r²SCAN run on Cr2Mn2Fe2GeSi (P-4m2) finished: imaginary part of the interband dielectric function at 0.5 eV = 30, imaginary part of the interband dielectric function at 0.75 eV = 23, imaginary part of the interband dielectric function at 1 eV = 27, imaginary part of the interband dielectric function at 1.25 eV = 30, imaginary part of the interband dielectric function at 1.5 eV = 37, imaginary part of the interband dielectric function at 2 eV = 29
r²SCAN run on Ce₆Mg₂₃P (Fm3̄m) finished: imaginary part of the interband dielectric function at 3 eV = 11, imaginary part of the interband dielectric function at 5 eV = 3.2
r²SCAN run on ZrCr₂ (Cmcm) finished: imaginary part of the interband dielectric function at 3 eV = 16, imaginary part of the interband dielectric function at 5 eV = 10
r²SCAN run on Ti₃CSe (Cmcm) finished: imaginary part of the interband dielectric function at 3 eV = 12, imaginary part of the interband dielectric function at 5 eV = 9.7
r²SCAN run on Sr₂Zn₅Si₃ (P4mm) finished: imaginary part of the interband dielectric function at 3 eV = 20, imaginary part of the interband dielectric function at 5 eV = 7.0
r²SCAN run on Ca3Si (Pnma) finished: imaginary part of the interband dielectric function at 0.5 eV = 26, imaginary part of the interband dielectric function at 0.75 eV = 21, imaginary part of the interband dielectric function at 1 eV = 15, imaginary part of the interband dielectric function at 1.25 eV = 12, imaginary part of the interband dielectric function at 1.5 eV = 18, imaginary part of the interband dielectric function at 2 eV = 20
r²SCAN run on Cu₃GeS₄ (Pmn2₁) finished: imaginary part of the interband dielectric function at 0.5 eV = 21, imaginary part of the interband dielectric function at 0.75 eV = 12, imaginary part of the interband dielectric function at 1 eV = 4.8, imaginary part of the interband dielectric function at 1.25 eV = 1.2, imaginary part of the interband dielectric function at 1.5 eV = 0.66, imaginary part of the interband dielectric function at 2 eV = 0.70
r²SCAN run on ScHf₂Sn (Cmcm) finished: imaginary part of the interband dielectric function at 0.5 eV = 32, imaginary part of the interband dielectric function at 0.75 eV = 38, imaginary part of the interband dielectric function at 1 eV = 33, imaginary part of the interband dielectric function at 1.25 eV = 30, imaginary part of the interband dielectric function at 1.5 eV = 28, imaginary part of the interband dielectric function at 2 eV = 22
r²SCAN run on Ba₂AgSn₃ (Fmmm) finished: imaginary part of the interband dielectric function at 3 eV = 13, imaginary part of the interband dielectric function at 5 eV = 5.6
r²SCAN run on LaAl₄ (I4/mmm) finished: imaginary part of the interband dielectric function at 0.5 eV = 44, imaginary part of the interband dielectric function at 0.75 eV = 51, imaginary part of the interband dielectric function at 1 eV = 52, imaginary part of the interband dielectric function at 1.25 eV = 37, imaginary part of the interband dielectric function at 1.5 eV = 30, imaginary part of the interband dielectric function at 2 eV = 25
r²SCAN run on La₂Cu₃ZnGa₄ (P4̄m2) finished: imaginary part of the interband dielectric function at 0.5 eV = 56, imaginary part of the interband dielectric function at 0.75 eV = 39, imaginary part of the interband dielectric function at 1 eV = 28, imaginary part of the interband dielectric function at 1.25 eV = 20, imaginary part of the interband dielectric function at 1.5 eV = 18, imaginary part of the interband dielectric function at 2 eV = 14
r²SCAN run on CaRu₂Zn₂B (P4/mmm) finished: imaginary part of the interband dielectric function at 3 eV = 12, imaginary part of the interband dielectric function at 5 eV = 4.1
r²SCAN run on CaZr2Ir3 (P4/mmm) finished: imaginary part of the interband dielectric function at 3 eV = 12, imaginary part of the interband dielectric function at 5 eV = 12
r²SCAN run on BaPdAl₄ (Cmcm) finished: imaginary part of the interband dielectric function at 0.5 eV = 81, imaginary part of the interband dielectric function at 0.75 eV = 63, imaginary part of the interband dielectric function at 1 eV = 42, imaginary part of the interband dielectric function at 1.25 eV = 34, imaginary part of the interband dielectric function at 1.5 eV = 27, imaginary part of the interband dielectric function at 2 eV = 21
r²SCAN run on Pt₂BiTe (P6̄m2) finished: imaginary part of the interband dielectric function at 3 eV = 8.8, imaginary part of the interband dielectric function at 5 eV = 8.2
r²SCAN run on TbAgPb (P6₃mc) finished: imaginary part of the interband dielectric function at 3 eV = 15, imaginary part of the interband dielectric function at 5 eV = 7.4
r²SCAN+rVV10 run on La₄GeSbTe₂ (P2/m) finished: imaginary part of the interband dielectric function at 0.5 eV = 1.7, imaginary part of the interband dielectric function at 0.75 eV = 0.45, imaginary part of the interband dielectric function at 1 eV = 1.4, imaginary part of the interband dielectric function at 1.25 eV = 5.7, imaginary part of the interband dielectric function at 1.5 eV = 8.0, imaginary part of the interband dielectric function at 2 eV = 6.5
r²SCAN+rVV10 run on Y₂SnP (R3̄m) finished: imaginary part of the interband dielectric function at 3 eV = 10, imaginary part of the interband dielectric function at 5 eV = 8.3
r²SCAN run on ZrNi₃ (R3̄m) finished: imaginary part of the interband dielectric function at 0.5 eV = 11, imaginary part of the interband dielectric function at 0.75 eV = 25, imaginary part of the interband dielectric function at 1 eV = 28, imaginary part of the interband dielectric function at 1.25 eV = 40, imaginary part of the interband dielectric function at 1.5 eV = 41, imaginary part of the interband dielectric function at 2 eV = 35
r²SCAN run on NbVCrRu (P4mm) finished: imaginary part of the interband dielectric function at 0.5 eV = 77, imaginary part of the interband dielectric function at 0.75 eV = 76, imaginary part of the interband dielectric function at 1 eV = 48, imaginary part of the interband dielectric function at 1.25 eV = 35, imaginary part of the interband dielectric function at 1.5 eV = 35, imaginary part of the interband dielectric function at 2 eV = 39
r²SCAN run on CaScIn₂ (Fm3̄m) finished: imaginary part of the interband dielectric function at 0.5 eV = 23, imaginary part of the interband dielectric function at 0.75 eV = 17, imaginary part of the interband dielectric function at 1 eV = 22, imaginary part of the interband dielectric function at 1.25 eV = 22, imaginary part of the interband dielectric function at 1.5 eV = 17, imaginary part of the interband dielectric function at 2 eV = 23
r²SCAN run on Ba₆Mg₅Zn (Cmmm) finished: imaginary part of the interband dielectric function at 0.5 eV = 44, imaginary part of the interband dielectric function at 0.75 eV = 34, imaginary part of the interband dielectric function at 1 eV = 20, imaginary part of the interband dielectric function at 1.25 eV = 10, imaginary part of the interband dielectric function at 1.5 eV = 9.5, imaginary part of the interband dielectric function at 2 eV = 14
r²SCAN run on ScNi₃Al₉ (R32) finished: imaginary part of the interband dielectric function at 3 eV = 24, imaginary part of the interband dielectric function at 5 eV = 8.9
r²SCAN run on La₂AgAuGe₂ (P6̄m2) finished: imaginary part of the interband dielectric function at 0.5 eV = 12, imaginary part of the interband dielectric function at 0.75 eV = 7.0, imaginary part of the interband dielectric function at 1 eV = 37, imaginary part of the interband dielectric function at 1.25 eV = 36, imaginary part of the interband dielectric function at 1.5 eV = 26, imaginary part of the interband dielectric function at 2 eV = 14